First-principles data

amorphous oxide with a metal composition of In:Ga:Zn = 1:3:6, O atom (neighbours Ga at 1.84 Å (which has 4 O), Zn at 1.84 Å (3 O), Ga at 1.87 Å (4 O); 3.2 Å from the defect) at an O vacancy (charge +2; the missing O was bonded to 2 Ga and 1 Zn; nearest metals Ga at 1.8 Å, Zn at 1.9 Å, Ga at 2.7 Å, In at 3.1 Å and Zn at 3.1 Å) by HSE06 on r²SCAN geometries (remark: such values missed their lab check; a learned potential made the glass) → ¹⁷O NMR quadrupolar coupling parameter C_Q 5.81 MHz, electric field gradient asymmetry parameter 0.57